DFT results

ordered PtIn$_{0.5}$Ga$_{0.5}$Si (No. 11), 2/2 SL; r2SCAN; mean distance from Ga to its 10 nearest neighbours: 2.852 Å; mean distance from In to its 10 nearest neighbours: 2.914 Å
LaScPd2InGa (P2/c), 2 + 2 superlattice; r2SCAN; mean distance from Ga to its 10 nearest neighbours: 2.931 Å; mean distance from In to its 10 nearest neighbours: 3.055 Å